[GGA-PBEsol] Ca3Y3AsP2S3 [Cm]: transverse sound velocity vt of the polycrystalline aggregate = 3.567 km s⁻¹, θD from elastic constants = 414.5 K
[r²SCAN] K4Sr3CdBi4 [I-42m]: transverse sound velocity vt of the polycrystalline aggregate = 1.317 km s⁻¹, θD from elastic constants = 124.8 K
[GGA-PBEsol] monoclinic AgGaSTe [Cc]: transverse sound velocity vt of the polycrystalline aggregate = 1.871 km s⁻¹, θD from elastic constants = 214.1 K
[r²SCAN] orthorhombic Hf2TiMo9 [Immm]: transverse sound velocity vt of the polycrystalline aggregate = 2.802 km s⁻¹, θD from elastic constants = 368.3 K
[Stillinger-Weber (force field)] monoclinic ZnCd4SeSTe3 [Cm]: transverse sound velocity vt of the polycrystalline aggregate = 2.068 km s⁻¹, θD from elastic constants = 222.5 K
[PET-OMat-S (machine-learned potential)] orthorhombic Ta4VSi [Amm2]: transverse sound velocity vt of the polycrystalline aggregate = 1.805 km s⁻¹, θD from elastic constants = 238.1 K
[PET-OMat-S (machine-learned potential)] Ta8Ag3Au [P1]: transverse sound velocity vt of the polycrystalline aggregate = 1.806 km s⁻¹, θD from elastic constants = 230.1 K
[MACE-MPA-0 (machine-learned potential)] InFe2Co9N3 [P-3m1]: transverse sound velocity vt of the polycrystalline aggregate = 3.267 km s⁻¹, θD from elastic constants = 494.5 K
[GGA-PBEsol] orthorhombic Li2AgI3 [Cmc21]: transverse sound velocity vt of the polycrystalline aggregate = 1.075 km s⁻¹, θD from elastic constants = 113.4 K
[Stillinger-Weber (force field)] triclinic CdZn2HgS3Se [P1]: transverse sound velocity vt of the polycrystalline aggregate = 2.301 km s⁻¹, θD from elastic constants = 269.7 K
[PET-MAD-S 1.6 (machine-learned potential)] monoclinic Hg8Zn4Se6TeS5 [Cm]: transverse sound velocity vt of the polycrystalline aggregate = 1.561 km s⁻¹, θD from elastic constants = 175.8 K
[MACE-MPA-0 (machine-learned potential)] RuPN [Pmn21]: transverse sound velocity vt of the polycrystalline aggregate = 2.393 km s⁻¹, θD from elastic constants = 351.9 K
[GGA-PBEsol] triclinic Mg4Zr3TiO12 [P-1]: transverse sound velocity vt of the polycrystalline aggregate = 4.448 km s⁻¹, θD from elastic constants = 663.9 K
[MACE-MPA-0 (machine-learned potential)] Ti3NbAl12 [Im-3m]: transverse sound velocity vt of the polycrystalline aggregate = 4.058 km s⁻¹, θD from elastic constants = 538.7 K
[SevenNet-0 (machine-learned potential)] Be2Si2As3P [Pm]: transverse sound velocity vt of the polycrystalline aggregate = 2.438 km s⁻¹, θD from elastic constants = 308.0 K
[PET-OMAD-S (machine-learned potential)] monoclinic YScTa2Ir4Sb3P [Pm]: transverse sound velocity vt of the polycrystalline aggregate = 2.319 km s⁻¹, θD from elastic constants = 284.6 K